crystal	system	method	remark	thermochemical threshold energy at 0 K [eV]
dissociative electron attachment to gas-phase MoOBr2 yielding O⁻ and MoBr2	-	ωB97M-V//ωB97X-D3(BJ)	not checked against measurements; unsure, as CCSD(T) disagrees	5.03
gas-phase electron–CClBr2 collision process yielding the CClBr⁺ fragment ion, a neutral Br atom and 2 free electrons	-	B2GP-PLYP-D3(BJ)//ωB97X-D3(BJ)	not checked against measurements	11.14
dissociative electron ionisation of an isolated La(SiH3)Cl2 molecule into LaCl2⁺, neutral SiH3 and 2 outgoing electrons	-	r2SCAN-D4//ωB97X-D3(BJ)	not checked against measurements	8.12
gas-phase dissociative ionization e⁻ + TiCl(OMe) → Ti(OMe) + Cl⁺ + 2 e⁻	-	CCSD(T)//ωB97X-D3(BJ)	not checked against measurements; a ground state's spin is unsure	18.35
ionizing electron–TiF2(OH) collision producing TiF2 + OH⁺ + 2e in the gas phase	-	B2GP-PLYP-D3(BJ)//ωB97X-D3(BJ)	not checked against measurements	18.11
the gas-phase dissociative ionization e⁻ + SnF4(NHMe2) → SnF3(NHMe2) + F⁺ + 2 e⁻	-	r2SCAN-D4//ωB97X-D3(BJ)	not checked against measurements	22.29
gas-phase electron-impact dissociative ionization WClBr3 + e⁻ → Br⁺ + WClBr2 + 2e⁻	-	ωB97M-V//ωB97X-D3(BJ)	not checked against measurements	14.84
gas-phase dissociative ionization e⁻ + As(OMe) → As + OCH3⁺ (rearranged) + 2 e⁻	-	ωB97M-V//ωB97X-D3(BJ)	not checked against measurements	9.86
gas-phase dissociative electron attachment e⁻ + MgCl(SMe) → Mg(SMe) + Cl⁻	-	ωB97M-V//ωB97X-D3(BJ)	not checked against measurements	1.25
the gas-phase ion-pair formation e⁻ + Ta(NtBu)(NEt2)3 → Ta(NEt2)3⁺ + NtBu⁻ + e⁻	-	ωB97M-V//ωB97X-D3(BJ)	not checked against measurements	10.64
gas-phase electron–HfOF collision process yielding the HfO⁺ fragment ion, a neutral F atom and 2 free electrons	-	ωB97M-V//ωB97X-D3(BJ)	not checked against measurements	13.69
the gas-phase dissociative electron attachment e⁻ + (COF)2 → FCO⁻ (much stretched) + FCO	parent molecule: oxalyl fluoride	PBE0-D3(BJ)//ωB97X-D3(BJ)	not checked against measurements	1.53